Computed values

## an N vacancy near the interface of SiO2 on GaN(1-100), 6.2 Å into the GaN from interface 2, at a site bonded to 4 Ga
TASK results
remark: one site in one model; a metastable level in HSE06; the same calculation in HSE06 missed its lab check
thermodynamic charge-state transition energy (+3/+2) from the valence band top of GaN: 0.00 eV

## an O vacancy near the interface of Al2O3 on GaN(0001), 1.1 Å into the amorphous Al2O3 from interface 2, the N face, (000-1), of GaN against Al2O3, at a site bonded to 3 Al
TASK results
remark: one site in one model; the glass itself may hold the carrier; a nearby site is lower; a lower state of another sort isn't counted; a lower structure may be missing; the same calculation in HSE06 missed its lab check
thermodynamic charge-state transition energy (+2/+1) from the valence band top of GaN: 0.59 eV